the post-reaction complex of the ligand exchange Ni(CH$_{2}$CHCH$_{2}$)$_{2}$ + SiH$_{2}$Cl$_{2}$ → Ni(CH$_{2}$CHCH$_{2}$)Cl + SiH$_{2}$ClCH$_{2}$CHCH$_{2}$ in the gas phase (singlet spin state) was studied in ωB97X-D3(BJ), where its molar entropy at 298 K and 1 bar referenced to the isolated reactants equals -159.1 J/(mol K) and its overall charge on the first reactant's atoms by Hirshfeld (stockholder) partitioning equals 0.28 e.
An O atom (bonded to 1 In and 3 Zn; 3.37 Å from the defect) at an O vacancy (charge +2; the missing O was bonded to 1 In and 3 Zn; nearest metals In at 1.6 Å, Zn at 2.5 Å, Zn at 2.5 Å, Zn at 2.7 Å and Ga at 3.0 Å) in amorphous In-Ga-Zn oxide (In:Ga:Zn = 1:1:4) was studied in LAK on r2SCAN geometries (remark: such values missed their lab check; a learned potential made the glass), where its oxygen-17 quadrupolar coupling C_Q equals 3.29 MHz.
Within r2SCAN+rVV10, Mo adatom on Mo(1 ML)/W(110), pseudomorphic (remark: the added element's arrangement is assumed) is found to have a nearest-neighbor Mo distance at the saddle point of the minimum-barrier hop of 2.33 Å, a h$_{TS}$ of the easiest hop (zero at the clean surface's outermost atom) of 1.83 Å, a Bader partial charge at the lowest-barrier hop's transition state of -0.08 e and a Hirshfeld spin moment (absolute value) of the diffusing adatom at the top of the lowest hopping barrier of 0.00 Bohr magnetons.
Within LDA, ZrO$_{2}$ in the polar orthorhombic Pca2₁ phase with La on 6.25% of the cation sublattice, layered by filling adjacent cation planes ⊥ b in turn, and charge-compensating vacancies on 1.56% of O sites (Zr$_{30}$La$_{2}$O$_{63}$ supercell, cell shape and volume relaxed to zero stress) is found to have an average low-frequency dielectric constant at constant strain of 27.5, a long-axis (a) static dielectric constant, strain-clamped of 22.4, an ε$_{22}$(0), electronic plus ionic, at fixed strain of 28.5 and a static dielectric tensor component ε$_{33}$ at fixed strain, with 3 along the polar axis c of 31.5.
HCl adsorbed on GaN(10-10) with one OH on each top Ga and one H on each top N (coverage 1.01 per nm², reacted: split into Cl (unbound) and H (on O), 1 Cl-H bond opened) was studied in r2SCAN+rVV10, where its min. d(H–O), adsorbate H to surface O equals 1.03 Å and its d$_{min}$(H···Cl) for O-H···Cl hydrogen bonds donated by the surface equals 1.84 Å.
The reaction B(CH3)3(g) → B(CH3)2* + CH3* (dissociative adsorption) at two neighbouring atoms of a step's edge (bare Si and bare Si) on stepped 4H-SiC(000-1) surface with bilayer steps, H-terminated except at the reaction site (surface supercell of 2.62 nm²) was studied in ωB97M-V//r2SCAN+rVV10 (remark: r2SCAN+rVV10 missed its lab check on barriers; a spin crossing wasn't calculated; a structure isn't fully relaxed; its electronic state is in doubt), where its transition-state energy relative to the separated reactants equals -1.26 eV.
Within r2SCAN-D4//ωB97X-D3(BJ), gaseous NbOCl2 (name: dichlorooxoniobium) (remark: not checked against measurements; a ground state's spin is unsure) is found to have an electron affinity E(optimized neutral) − E(optimized anion) of 2.02 eV and a first VDE of the corresponding monoanion of 2.28 eV.
Within r2SCAN-D4//ωB97X-D3(BJ), the gas-phase dissociative ionization e⁻ + Al(C5Me5)Me2 → AlMe2 + C5Me5⁺ + 2 e⁻ (remark: not checked against measurements) is found to have a thermodynamic threshold energy at 0 K of 9.63 eV.
the aqueous cleavage of the Si-O bond of Si(OSiH3)2(SiH3)-OSiH3 (a cluster model of silicon's native oxide) by F⁻ (extra explicit waters: 3, etchant: 1 M, mechanism: associative) was studied in PBE0-D3(BJ)/SMD//B3LYP-D4 (remark: this method missed its lab check; in ωB97M-V/SMD it lies below a neighboring minimum, so is no barrier from that side), where its Gibbs free energy change at 25 °C from the separated reactants to transition state 1 (Si-F bond-forming step) equals 46.1 kJ/mol.
The reaction O-H* + Ru(cymene)(chd) → O-Ru(chd)(cymene·H)* (Ru(cymene)(chd) = (1,3-cyclohexadiene)(p-cymene)ruthenium) on OH-terminated a-WO$_{3}$ (4.1 OH/nm²) as a model for tungsten native oxide (supercell area of 1.46 nm²) was studied in rev-vdW-DF2//r2SCAN+rVV10 (remark: not checked against measurements; one patch of a glass that a learned potential made), where its reaction energy to the adsorbed products, relative to the separated reactants equals -1.11 eV.
A surface O atom (bonded to H and Si, and to Al of the adsorbate; donating an H bond to O; 0.1 Å below the adsorbate-free surface's top heavy atom) beside intact adsorbed AlMeCl2 on (101) face of alpha-cristobalite SiO$_{2}$ carrying 4.9 hydroxyls per square nanometre as single silanols (surface coverage 0.61 nm⁻²) was studied in r2SCAN+rVV10, where its bonded O–H distance equals 0.99 Å, its bonded O–Si distance equals 1.69 Å, its O–Al bond length to the adsorbate equals 1.89 Å and its H-bond distance between its own H and the accepting O atom equals 1.94 Å.
an O vacancy in amorphous In-Ga-Zn oxide (In:Ga:Zn = 1:3:6) (154-atom sample no. 5) was studied in HISS + transition-state theory with r2SCAN prefactors (remark: a learned potential made the glass; not checked against measurements), where its log10 of the defect diffusion coefficient in cm²/s at 100 °C, with the Fermi level at the CBM and trapping at charge 0 equals -34.4, its log10 of the defect diffusion coefficient in cm²/s at 200 °C, with the Fermi level at the CBM and trapping at charge 0 equals -27.2, its log10 of the defect diffusion coefficient in cm²/s at 300 °C, with the Fermi level at the CBM and trapping at charge 0 equals -22.4 and its log10 of the defect diffusion coefficient in cm²/s at 400 °C, with the Fermi level at the CBM and trapping at charge 0 equals -19.0.
Within HSE06-D3(BJ)//r2SCAN+rVV10, the reaction Cu* + N2H4(g) → Cu(N2H4)* at a top Cu atom (originally bonded to 4 Cl) on (001) CuCl$_{2}$ surface (cell area 1.67 nm²) (remark: not checked against measurements; a lower magnetic state may exist; a state may be metastable; its electronic state is in doubt) is found to have a ΔE of ligand uptake of -0.29 eV.
Within r2SCAN+rVV10 on rescaled rev-vdW-DF2 geometries, inward diffusion of S at the Rh(111) surface (1.8 S atoms/nm², from its most stable site on the surface to that up to 2.15 Å deep) (remark: not checked against measurements; the slab may have a lower magnetic state; the saddle leads to a state with a displaced host atom) is found to have an overall ΔE‡ (no ZPE correction) of 2.69 eV.
An O atom (bonded to 3 In and 1 Ga; 2.89 Å from the defect) at an O vacancy holding one H (charge +1; as H on metal; the missing O was bonded to 4 In; nearest metals In at 2.2 Å, In at 2.3 Å, In at 2.4 Å, In at 2.5 Å and In at 3.7 Å) in a-InGaO (In:Ga = 1:1) was studied in LAK on r2SCAN geometries (remark: such values missed their lab check; a learned potential made the glass), where its oxygen-17 quadrupolar coupling C_Q equals 2.52 MHz.
Within LAK ΔSCF on r2SCAN geometries, an O atom (neighbours Ga at 1.86 Å (which has 4 O), Zn at 1.95 Å (4 O), In at 2.11 Å (5 O)) in a-InGaZnO$_{4}$ at a low density of 5.24 g/cm³ (defect-free quenched configuration #1) (remark: not checked against measurements; a learned potential made the glass) is found to have an O 1s BE shift vs. mean O BE of the defect-free film of -0.13 eV.
the aqueous equilibrium [In(NH2OH)(H2O)5]³⁺ + NH2OH ⇌ [In(NH2OH)2(H2O)4]³⁺ + H2O (ligand, in any protonation state: hydroxylamine) was studied in DLPNO-CCSD(T)/CBS//B3LYP-D4 plus ωB97M-V/SMD solvation with no outer waters (remark: the same calculation in ωB97M-V/SMD missed its lab check; the method's mean absolute error on like measurements is 9.5 log units), where its log stability constant (log₁₀ K) at 25 °C equals 4.1.
Within B2GP-PLYP-D3(BJ)//ωB97X-D3(BJ), the gas-phase dissociation LiBr → Li + Br (remark: not checked against measurements) is found to have a dissociation energy at 0 K of 4.13 eV.
the surface reaction cyclo[CH(O)CH$_{2}$CH$_{2}$CHCHCH](ads) → chd(ads) + O(ads) on Ru(0001) (chd: 1,3-cyclohexadiene) was studied in optB88-vdW//rev-vdW-DF2 (remark: not checked against measurements), where its reaction energy with each species adsorbed separately equals -0.78 eV.
Within r2SCAN with HSE06 band edges, Au on Mg's site in MgO in Fm-3m (in the growth that favours it most, with chemical potentials relative to the elements of 0 eV for Au and -4.85 eV for Mg) (remark: an unsure finite-size correction; not checked against measurements) is found to have a charge-state +3 formation energy (E$_{F}$ at the VB maximum) of -1.31 eV and a charge-state -3 formation energy (E$_{F}$ at the VB maximum) of 20.61 eV.
Zirconium-site arsenic in monoclinic ZrO$_{2}$ (charge -2, spin 1/2, about C1 symmetry, nucleus: O with 3 Zr at 2.06 to 2.16 Å, 2.97 Å from the atom with the most spin) was studied in PBEsol on HSE06 geometries (remark: this charge is never the stable one), where its isotropic hyperfine interaction with the oxygen-17 nucleus equals -11.2 MHz, its axial component of the ¹⁷O hyperfine tensor, (A∥ − A$_{iso}$)/2 equals -1.52 MHz, its ¹⁷O quadrupolar coupling constant C$_{Q}$ equals 0.66 MHz and its Voronoi atomic spin population ρ equals 0.019 electrons.
The Ar–vacancy complex in cubic Mo in Im-3m was studied in PBEsol on rescaled r2SCAN geometries (remark: not checked against measurements), where its log10 of the vacancy concentration per host atom required to trap 50% of the Ar at 100 °C equals -100.8, its log10 of the vacancy concentration per host atom required to trap 50% of the Ar at 400 °C equals -56.1 and its log10 of the vacancy concentration per host atom required to trap 50% of the Ar at 800 °C equals -35.4.
the reaction Ta(NH3)* → Ta* + NH3* on N-terminated ε-TaN(10-11) was studied in harmonic transition-state theory on rev-vdW-DF2 (remark: this method missed its lab check on barriers), where its log10 k$_{f}$(200 °C) in s⁻¹ equals 0.5, its log10 k$_{f}$(300 °C) in s⁻¹ equals 2.5, its log10 k$_{f}$(400 °C) in s⁻¹ equals 3.9 and its log10 of the site-normalized backward rate constant in s⁻¹ at unit coverages, 300 °C equals 3.0.
Within ωB97M-V//r2SCAN+rVV10, acetic acid adsorbed on Ge(100)-(2×1), with one Cl on each dimer atom (molecular adsorption, coverage 0.78 nm⁻²) (remark: not checked against measurements) is found to have an E$_{slab}$+ads − E$_{slab}$ − E$_{ads}$,free of -0.60 eV.
Within HSE06-D3//r2SCAN+rVV10, adsorbed BF$_{3}$ on unpassivated Si(100) with a p(2×2) buckled-dimer reconstruction (coverage 0.85 per nm², reacted: split into BF2 (on Si) and F (on Si), 1 B-F bond opened) (remark: the same calculation in r2SCAN+rVV10 missed its lab check; other products may be lower) is found to have an energy change on reactive adsorption of the gas-phase molecule (negative if exothermic) of -1.55 eV.
The reaction GaCl3(CO)2* + 3 H* (on O) → Ga vacancy holding 3 H + GaCl3(CO)2(g) at a top Ga atom (originally bonded to 3 O) on clean (010)-oriented β-Ga$_{2}$O$_{3}$ slab (cell area 1.37 nm²) was studied in RPBE//r2SCAN+rVV10 (remark: not checked against measurements; a state may be metastable; the surface is metastable, as it has a lower form), where its energy change on desorption of the etch product equals 0.71 eV.
Within PW6B95-D3(BJ)//ωB97X-D3(BJ) (ωB97X-V for some structures), the gas-phase abstraction Ni(dmap)2 + H → Ni(CH3N(CH3)CHCH(CH3)O)(dmap) + H2 (dmap: 1-dimethylamino-2-propoxide) (remark: the same calculation in ωB97M-V missed its lab check on transition metals' reaction enthalpies; spin-contaminated) is found to have a ΔH of reaction at 298 K of -58.8 kJ/mol.
the first transition state in the aqueous cleavage of the Si-Cl bond of Si(SiH3)3-Cl (a cluster model of silicon after a halogen's etch) by NH3 (3 further explicit waters, etchant at 1 mol/L, associative path; at this point: Si-N forms) was studied in ωB97M-V/SMD//B3LYP-D4, where its Wiberg bond index (WBI) for the Si-Cl bond to the departing group equals 0.76, its central Si atomic charge (IAO) equals 0.21 e, its IAO partial charge of the leaving chlorine atom equals -0.40 e and its forming-bond Si–N Wiberg index equals 0.06.
Within B2GP-PLYP-D3(BJ)//ωB97X-D3(BJ), the gas-phase ion-pair formation e⁻ + Ge(NMe2)4 → Ge(NMe2)3⁺ + NMe2⁻ + e⁻ (remark: not checked against measurements) is found to have a thermodynamic threshold energy at 0 K of 8.21 eV.
Within RPBE//rev-vdW-DF2, an adlayer of MeCp on Ir(211) (1.09 nm² cell) (remark: not checked against measurements) is found to have a mean formation energy per adsorbate at 0.9 per nm², against CH$_{4}$(g) and H$_{2}$(g) of 5.60 eV, a mean formation energy per adsorbate at 1.8 per nm², against CH$_{4}$(g) and H$_{2}$(g) of 5.79 eV and a mean formation energy per adsorbate at 2.7 per nm², against CH$_{4}$(g) and H$_{2}$(g) of 6.23 eV.
Arsenic-site oxygen next to hydrogen in an interstitial position in AlAs (most favourable atomic arrangement for each defect charge) was studied in HSE06 (remark: not checked against measurements), where its trap level E$_{t}$ − E$_{v}$ (2+/0) equals 0.21 eV, its pressure dependence of the (+2/0) level above E$_{V}$, d(E$_{T}$ − E$_{V}$)/dP equals -80 meV/GPa and its d[E$_{C}$ − ε(+2/0)]/dP equals 59 meV/GPa.
Within CCSD(T)//PBE0-D3(BJ), the gas-phase reaction Ti(OMe)4 + HF → TiF(OMe)3 + MeOH (remark: not checked against measurements; the reactants first form a complex; the barrier from the reactants' complex may be much higher) is found to have a one-step activation enthalpy at 298 K relative to the separated reactants of -27.6 kJ/mol.